Computed values

| Crystal | Space group | Method | ħω_p (intraband, unscreened) [eV] | Smallest principal value of unscreened ħω_p [eV] | Lowest plasmon energy [eV] | −ε1/ε2 at 633 nm | Absorptance averaged over the solar spectrum in the opaque limit [%] | Visible light transmittance of a 10 nm film [%] |
|---|---|---|---|---|---|---|---|---|
| Pd8Te2Se | C2/m, #12 | DFT (r2SCAN) | 3.43 | 2.64 | 14.32 | 0.07 | 42 | 27 |
| MgAg6Al | P-6m2, #187 | DFT (r2SCAN) | 7.19 | 6.64 | 7.71 | 2.8 | 16 | 40 |